DFT results

With r2SCAN, we obtain for VCo2Zn in Fm-3m, no. 225 a net magnetic moment of 0.00 μB/atom.
Calculations on LiRhSe2 in P-3m1 with QSGW with the vertex yield a band gap by QSGW with the vertex of 1.17 eV and a least direct gap by QSGW with the vertex of 1.35 eV.
With r2SCAN, we obtain for Hf2Ir5Au in P4/mmm, no. 123 a density of 20.18 g/cm³, an energy above competing phases of 23 meV/atom, a cohesive energy of 7.25 eV/atom and a states at Fermi level of 0.48 per eV per atom.
Calculations on a (0001)-oriented Hf12Ti9Mo4Sn15 surface in P63/mcm, no. 193 with RPBE (remark: relaxed again to a volume 9% larger than its try's) yield an adsorption energy of Cl by RPBE of -2.24 eV, an adsorption energy of OH by RPBE of -2.01 eV and an adsorption energy of Cl less that of OH by RPBE of -0.23 eV.
With VASP (PBE, k-mesh), we obtain for OV⁰ in 3C-SiC with back C at (+2, +2, −2)% strain a zero-phonon line of 0.8204 eV, a Huang-Rhys factor S of 1.48 and a radiative lifetime of 149 ns.
Calculations on GaSbO4 in P21/c, no. 14 with r²SCAN+rVV10 yield a calculated band gap of 2.02 eV.
With r2SCAN, we obtain for EuF3 in P63/m, no. 176 (remark: the magnetic order is undecided) a largest atomic moment of 5.90 μB, a magnetisation of 1.22 T and a lead of parallel spins over the best other order of 0.0 meV per magnetic atom.
With r2SCAN, we obtain for WNiP in Pnma a volume of 12.2 Å³/atom.
Calculations on ZnBeTe2 in Pmc21, no. 26 with HSE06 yield a volume of 25.5 Å³/atom.
With r2SCAN, we obtain for a (001)-oriented LaRu2Ge2 surface in I4/mmm, no. 139 a work function of 2.25 eV.
Calculations on ScNi3 in Pmmn, no. 59 with r2SCAN (remark: the magnetic order is undecided) yield a net magnetic moment of 0.00 μB/atom.
Calculations on NiIn2 in I4/mmm, no. 139 with r2SCAN yield a calculated band gap of 0.00 eV.
Calculations on LiMgBO3 in C2/c, no. 15 with r2SCAN yield a formation energy of -2.71 eV/atom.
With r2SCAN, we obtain for Na2(BH4)(NH2) in Pmma a net magnetic moment of 0.00 μB/atom.
Calculations on a (210)-oriented rock-salt ZrSe surface with r2SCAN (remark: perhaps lowered by a distortion) yield a surface energy of 0.19 J/m2.
With our DFT code (PBEsol), we obtain for Si: the Si(001) surface with 1 C, 1 O and 1 H added, structure 0883b3 an energy from the start of 0.11 eV.
With our DFT code (PBEsol), we obtain for HfO2: monoclinic HfO2 with 1 O and 4 H added, in charge state +2, structure 9545e7 an energy from the start of -0.24 eV.
Calculations on Pr3FeAl3Si2 in P-62m, no. 189 with r2SCAN yield a volume of 21.2 Å³/atom.
Calculations on PbSb2O6 in P-31m with r2SCAN yield an electronic permittivity by r2SCAN of 4.08.
Calculations on CuHgNb2S4 in R3m, no. 160 with r2SCAN yield a density of 6.19 g/cm³, an energy above competing phases of 34 meV/atom, a cohesive energy of 4.58 eV/atom and a states at Fermi level of 0.33 per eV per atom.
With the study of a defect (r²SCAN, against HSE06's band edges), we obtain for H_i in K2PdAs2 in Cmcm, no. 63 a defect's formation energy in mid-gap, under the growth that favours it of 1.44 eV.
When FeAs (Pnma) is measured, the formation enthalpy is -43.51 kJ/mol (westerveldite, 298.15 K). With r2SCAN, we obtain for westerveldite (FeAs) a formation energy of -0.10 eV/atom.
With r2SCAN, we obtain for a (001)-oriented Sr3Pd2As2 surface in Immm, no. 71 a work function of 1.97 eV.
With PBEsol, we obtain for HoPtCuSi2 in P4/nmm, no. 129 a volume of 16.1 Å³/atom.